Calculated properties

a C dangling bond (backed by three Si) with B in place of the C near the interface of SiO2 on the polar faces of 4H-SiC, 0.9 Å into the 4H-SiC from interface 2, the C face, (000-1), of 4H-SiC against SiO2
functional: TASK
remark: one site in one model; one charge is only metastable; the same calculation in HSE06 missed its lab check
E(+1/0) − EV in terms of the 4H-SiC valence band edge: -0.02 eV
E(-1/-2) − EV in terms of the 4H-SiC valence band edge: 3.56 eV